With optB88-vdW//rev-vdW-DF2, we obtain for the reaction SiCl3OC(CH3)(CHC(CH3)(O))* → SiCl2OC(CH3)(CHC(CH3)(O))* + Cl* on Ni/Si-terminated NiSi(111) (remark: not checked against measurements; a lower, chelated state may have been missed; the surface itself rearranges) a reaction energy relative to isolated adsorbed species, without coadsorbate interactions of -1.45 eV. With RPBE//rev-vdW-DF2, we obtain for the dissociation of adsorbed RuO3(OH) into adsorbed RuO4 and H on Ru(10-11) (remark: this method puts whole depositions too far uphill; a bond is so stretched that an adsorbate may be little more than its pieces) a reaction energy relative to isolated adsorbed species, without coadsorbate interactions of -0.17 eV. Calculations on CH2CCH2(a) → CH2C(a) + CH2(a) on the copper (111) surface with rev-vdW-DF2 (remark: not checked against measurements) yield a reaction energy relative to isolated adsorbed species, without coadsorbate interactions of 1.07 eV. Calculations on the reaction NH3* + Cl* → NH2* + HCl* on Co/Si-terminated CoSi2(110) with r²SCAN+rVV10//rev-vdW-DF2 (remark: not checked against measurements) yield a reaction energy relative to isolated adsorbed species, without coadsorbate interactions of 0.87 eV. Calculations on the reaction AlH3* + NiCl2* → AlH3Cl* + NiCl* on the Al/Ni-terminated NiAl(110) surface with r²SCAN+rVV10//rev-vdW-DF2 (remark: this method puts whole depositions too far uphill) yield a reaction energy relative to isolated adsorbed species, without coadsorbate interactions of -0.52 eV. Calculations on the etch step (*O)3Si(OH) + HF(g) + HF(g) → (*O)2SiF(OH) + *OH + HF(g) (HF breaking the Si-O back bond, with a second HF as the proton's relay) on amorphous SiO2 with a surface concentration of 1.4 free –OH sites/nm² (at the Si that starts bonded to O at 1.62, O at 1.63, O at 1.65 and O at 1.66 Å, whose 1.66 Å bond breaks, 1.45 nm² cell) with r²SCAN+rVV10 (remark: not checked against measurements; one patch of a glass that a learned potential made; one site of one small amorphous model; the surface is metastable, as it has a lower form) yield a reaction energy from separated reactants to separated products of -2.10 eV, a reaction energy from separated reactants to adsorbed products of -2.62 eV and an E_des of the gaseous product of 0.52 eV. Calculations on the etch step *MoBr3 + *Br → MoBr4(g) (the Mo is an adatom, and takes Br from the terrace) on Mo(110) with 3.6 Br per nm² on its terrace (1.12 nm² cell) with rev-vdW-DF2//r²SCAN+rVV10 (remark: not checked against measurements; the initial surface has a lower form) yield a ΔEr for forming the adsorbed products, before they desorb of -0.12 eV. With r²SCAN+rVV10, we obtain for the reaction I* + H* → HI(g) (recombinative desorption) at the two atoms of one dimer (Ge-I and Ge-H) on otherwise H-covered Si(001)-2×1 (2.36 nm² cell) (remark: not checked against measurements) a reaction energy with products at infinite separation of 2.53 eV.